Computed values

At the r²SCAN level, a (101)-oriented LaMgGe surface (P4/nmm) (terminated by La over Mg) shows a tensile surface stress averaged over directions of 1.1 N/m.
According to r2SCAN with HSE06 band edges, Nd vacancy in NdOCl (P4/nmm) has an emission width at 300 K (electron capture at charge -2) of 0.61 eV.
At the r²SCAN level, a neutral B vacancy in Pt9Ga3B4 (P-62c) (site 2c at 1/3 2/3 0.25, B-rich) shows a formation energy of 0.44 eV.
At the r2SCAN+rVV10 with HSE06 band edges level, O_i in praseodymium oxide bromide (P4/nmm) (remark: further charges may be stable) shows an emission width at 300 K (hole capture at charge -1) of 0.73 eV.